DFT results

HSE06 (partly with r2SCAN force constants) + T-matrix and Boltzmann transport gives W on Zn's site in ZnInGaO4 (R3m) (ordered model, charge +4, no free-carrier scattering, 1e20 defects/cm³, averaged over directions) (remark: the same calculation in r2SCAN missed its lab check on dopants that give free carriers; the defect's scattering is probably a little low; the real, disordered material conducts heat much less well) a LTC at room temperature with a 20 nm boundary MFP of 4.08 W/m·K, a LTC at room temperature with a 100 nm boundary MFP of 6.14 W/m·K and a LTC at room temperature with a 1000 nm boundary MFP of 9.96 W/m·K. PBEsol ΔSCF on r2SCAN geometries gives the Sn–O complex (Sn_{Hf}–O_{i}) in m-HfO2 (charge 0, on the O site with 3 Hf at 2.04 to 2.14 Å, atom: Sn with 7 O at 2.04 to 2.23 Å, part of the defect) (remark: such values missed their lab check, which had only other elements) a Sn 3d BE shift referenced to the tin-on-hafnium defect with charge 0 of 0.14 eV. PBEsol (partly with r2SCAN force constants) + T-matrix and Boltzmann transport gives a substitutional In impurity (InC) in cubic diamond (C) (1×10²⁰ cm⁻³ of defects in the -1 charge state, neglecting phonon-carrier scattering) (remark: the same calculation in r2SCAN missed its lab check on dopants that give free carriers; from a small supercell, whose images affect the defect strongly) an average rate of phonon scattering by defects at 4 THz from bond-stiffness changes alone of 0.26 ns⁻¹, an average rate of phonon scattering by defects at 6 THz from bond-stiffness changes alone of 1.4 ns⁻¹, an average rate of phonon scattering by defects at 8 THz from bond-stiffness changes alone of 5.1 ns⁻¹, an average rate of phonon scattering by defects at 12 THz from bond-stiffness changes alone of 57 ns⁻¹, an average rate of phonon scattering by defects at 16 THz from bond-stiffness changes alone of 180 ns⁻¹ and an average rate of phonon scattering by defects at 24 THz from bond-stiffness changes alone of 96 ns⁻¹. r2SCAN gives an unsupported (10-10) film with a thickness of 1.17 nm, made of Ru (P6_3/mmc, No. 194) (10 atomic planes, Ru termination top and bottom with bulk-truncated d12 = 0.78 Å, ordered N adsorption on the top side, coverage 8.7 atoms/nm², 300 K, I ∥ [1-210]) (remark: not checked against measurements; magnetic here, unlike the bulk, perhaps spuriously; functionals differ widely on its moments) a Sharvin conductance per width GSh/W at a Fermi-level offset of -0.2 eV of 16.6 G₀/nm, a Sharvin conductance per width GSh/W at a Fermi-level offset of -0.1 eV of 17.1 G₀/nm, a Sharvin conductance per width GSh/W at a Fermi-level offset of +0.1 eV of 18.2 G₀/nm and a Sharvin conductance per width GSh/W at a Fermi-level offset of +0.2 eV of 19.0 G₀/nm. r2SCAN+rVV10 predicts that the removal of one surface atom as Al(g) on O-adsorbed Al(100) (θ = 9.4 O/nm², initially adsorbate-free surface) (1.27 nm² surface cell) (remark: not checked against measurements; a rebuilt layer, which a real surface needn't reach; an upper bound) has an energy cost of removal at the easiest site found, with any ligands abstracted from the surface of 4.92 eV. LAK on r2SCAN geometries predicts that an O atom (bonded to 2 In and 1 Ga; 2.86 Å from the defect) at interstitial H (charge +1; as a hydroxyl; nearest metals Zn at 2.4 Å, In at 2.6 Å, Ga at 2.6 Å, In at 2.8 Å and In at 3.1 Å) in amorphous oxide with a metal composition of In:Ga:Zn = 5:1:3 (remark: such values missed their lab check; a learned potential made the glass) has a ¹⁷O C_Q of 4.86 MHz. transition-state theory on optB88-vdW//r2SCAN+rVV10 predicts that tricarbonyl(2,3-dimethylbutadiene)ruthenium adsorbed on a full inhibitor layer of 3-hexyne (bound by hexyne → C6H9* + ½ H2; 2.7 per nm²), less one molecule per cell, on clean Cu(111) (1.48 nm² supercell, gas pressure 10 Pa) (remark: not checked against measurements; with estimated vibrations) has a log10 θeq of the intact molecule at 250 °C, neglecting reactions of -5.5. r2SCAN+rVV10 predicts that the reaction In* + 3 F* + 2 C2H6(g) → In vacancy + InF(C2H5)2(g) + 2 HF(g) at a top In atom (originally bonded to 6 F) on (01-12)-oriented InF3 surface (1.17 nm² surface cell) (remark: this method missed its lab check on which materials etch) has a net reaction energy per atom removed of 6.52 eV. a collision-limit estimate on ωB97M-V//PBE0-D3(BJ) gives the gas-phase reaction Al(NH2)2(NMe2) → Al(NH2)2 + NMe2 (remark: not checked against measurements) an upper bound on log10(k∞/s⁻¹) at 200 °C of -24.3, an upper bound on log10(k∞/s⁻¹) at 300 °C of -16.8 and an upper bound on log10(k∞/s⁻¹) at 400 °C of -11.5. harmonic transition-state theory on r2SCAN+rVV10//rev-vdW-DF2 predicts that C2H4(a) → CH2CH(a) + H(a) on NiAl(110)-Al/Ni (remark: the same calculation in rev-vdW-DF2 missed its lab check on barriers) has a log10(k1/s⁻¹), forward step, T = 200 °C of 5.4, a log10(k1/s⁻¹), forward step, T = 300 °C of 6.6, a log10(k1/s⁻¹), forward step, T = 400 °C of 7.5, a base-10 logarithm of the per-site reverse rate constant in s⁻¹ at 300 °C and unit coverages of 6.5 and a log10 of the reactive sticking probability at 300 °C of -4.2. r2SCAN ΔSCF on r2SCAN+rVV10 geometries predicts that a C atom (bonded to H and 2 C) of intact adsorbed acetylacetone (enol) on bare Ge(100), with buckled dimers (p(2×2)) (coverage 0.78 per nm²) has a C 1s core-level binding energy (CLBE, from the surface's pre-adsorption vacuum level, aligned to one measured peak) of 288.50 eV. r2SCAN+rVV10 predicts that the etch step (*Si)3SiH + MeOH(g) → (*Si)3Si(OCH3) + H2(g) (MeOH replacing H) on Si(111) with every top Si atom bearing a single H (1.15 nm² surface cell) has a Si-O separation at the saddle point (bond formed in the reaction) of 1.89 angstrom, a H-H distance at the transition state (a bond that the reaction forms) of 1.12 Å, a r(O-H) at the TS, bond broken of 1.13 angstrom, a r(Si-H) at the TS, bond broken of 1.80 angstrom and a minimum possible magnitude of the TS imaginary frequency of 1087 cm⁻¹.